First-principles data

An In atom (neighbours O at 2.05, 2.12, 2.14 and 2.22 Å; nearest metal Zn at 3.01 Å; 1.94 Å from the defect) with the most spin in its sphere at an O vacancy (charge +1; the missing O was bonded to 3 In; nearest metals In at 1.9 Å, In at 2.0 Å, In at 2.2 Å, Zn at 3.1 Å and In at 3.2 Å) in amorphous InGaZnO4 was studied in r²SCAN (remark: not checked against measurements; a learned potential made the glass; it may ionize in a larger cell; this method's Ga and In couplings were 30 to 70% too small in two measured radicals; the isotropic part lacks core polarization; this form is never the stable one in HSE06), where its isotropic hyperfine parameter a for In-115 equals 2851 MHz, its ¹¹⁵In hyperfine coupling tensor principal component (smallest in magnitude) equals 2786 MHz, its ¹¹⁵In A-tensor principal value (middle by absolute value) equals 2791 MHz and its ¹¹⁵In hyperfine coupling tensor principal component (largest in magnitude) equals 2977 MHz.